{"compound": "KCr2Ir2O8", "space_group": "No. 12", "method": "r2SCAN", "total magnetic moment per atom [Bohr magnetons per atom]": 0.3}
{"compound": "bcc Fe", "space_group": "No. 229", "lab value": "saturation moment per atom = 2.22 μB (bulk)", "method": "optB88-vdW", "total magnetic moment per atom [Bohr magnetons per atom]": 2.2}
{"compound": "Mn3SnN", "space_group": "Pm-3m", "lab value": "Mn3SnN (perovskite, Pm-3m): saturation moment per atom = 0.396 μB (ferromagnetic, per Mn atom)", "method": "revPBE", "total magnetic moment per atom [Bohr magnetons per atom]": 0.5}
{"compound": "awaruite (Ni3Fe)", "lab value": "saturation moment per atom = 1.2 μB (Cu3Au type, ordered, approximate)", "method": "PBE", "total magnetic moment per atom [Bohr magnetons per atom]": 1.2}
{"compound": "KMgVF6", "space_group": "No. 74", "method": "PBE+U", "total magnetic moment per atom [Bohr magnetons per atom]": 0.2}
{"compound": "MnFeGe", "space_group": "No. 194", "method": "r2SCAN", "total magnetic moment per atom [Bohr magnetons per atom]": 1.6}
{"compound": "RuCo3Si4", "space_group": "No. 146", "method": "PBE", "total magnetic moment per atom [Bohr magnetons per atom]": 0.1}
{"compound": "Rb3Co2F9", "space_group": "No. 194", "method": "r2SCAN", "total magnetic moment per atom [Bohr magnetons per atom]": 0.6}